La3Ru2Pd (space group P4/mmm)
functional: r²SCAN
remark: metallic, and in good metals electrons carry most of the heat
Pugh's ductility index (B/G): 4.53
compressional wave velocity: 3.60 km s⁻¹
v_t: 1.49 km s⁻¹
average sound velocity: 1.68 km s⁻¹
Debye temperature: 176 K
κ_ph,min: 0.45 W/m·K

Rh7Bi (space group Fm-3m)
functional: r²SCAN
remark: metallic, and in good metals electrons carry most of the heat
Pugh's ductility index (B/G): 2.10
compressional wave velocity: 5.46 km s⁻¹
v_t: 2.95 km s⁻¹
average sound velocity: 3.29 km s⁻¹
Debye temperature: 399 K
κ_ph,min: 1.0 W/m·K

Ba3Ir4Zn2 (space group C2/m)
functional: r²SCAN
remark: metallic, and in good metals electrons carry most of the heat
Pugh's ductility index (B/G): 3.17
compressional wave velocity: 3.36 km s⁻¹
v_t: 1.58 km s⁻¹
average sound velocity: 1.78 km s⁻¹
Debye temperature: 183 K
κ_ph,min: 0.43 W/m·K

Ba2AgGa4Al3 (space group P-4m2)
functional: r²SCAN
remark: metallic, and in good metals electrons carry most of the heat
Pugh's ductility index (B/G): 1.75
compressional wave velocity: 4.24 km s⁻¹
v_t: 2.42 km s⁻¹
average sound velocity: 2.68 km s⁻¹
Debye temperature: 282 K
κ_ph,min: 0.63 W/m·K